Crystal  Theory  Density [g/cm³]  Mean distance to the nearest neighbour [Å]  Lattice constant a [Å]  Mean distance from the Tl site to its 8 nearest neighbours [Å]  experiment
B2 TlMg  PBEsol  8.000  3.136  3.621  3.136  a = 3.635 Å (CsCl type (B2))